Q: What does SevenNet-l3i5 (machine-learned potential) give for platinum replacing nickel (Pt_Ni) (site 1 of 3) in intermetallic CoNi3CuAl5 (P4mm) (substitution level 1/12)?
A: The substitutional energy is -0.55 eV.

Task: estimate the r2SCAN meta-GGA result for strontium replacing titanium (Sr_Ti) in delta′-Ti2N (I41/amd) (substitution level 1/20).
Answer: substitutional energy 4.34 eV

Task: estimate the r2SCAN meta-GGA result for Hg substituting for Cd (site 3 of 4) in MgCd4Zn3S8 (Pm) (1 in 8).
Answer: substitutional energy 1.22 eV

Q: What does HSE06 hybrid DFT give for Re substituting for W in SrWO4 (C2/c) (1 in 4)?
A: The substitutional energy is 3.10 eV.

Q: What does rev-vdW-DF2 give for aluminum replacing tin (Al_Sn) in SnGeSe3 (P-31m) (substitution level 1/6)?
A: The substitutional energy is -1.05 eV.

Task: estimate the r2SCAN meta-GGA result for phosphorus replacing tellurium (P_Te) (site 1 of 5) in Cd4Zn2STe5 (Cm) (substitution level 1/15).
Answer: substitutional energy 1.53 eV

Task: estimate the HSE06 hybrid DFT result for zinc replacing gallium (Zn_Ga) (site 1 of 3) in GaAlAsSb (Cm) (substitution level 1/9) (remark: doubtful: it includes the strain energy of another functional's geometry).
Answer: substitutional energy 0.68 eV

Q: What does r2SCAN meta-GGA give for lead replacing silver (Pb_Ag) (6-fold site) in silver sulfide Ag2S (Cmcm) (substitution level 1/16)?
A: The substitutional energy is 0.64 eV.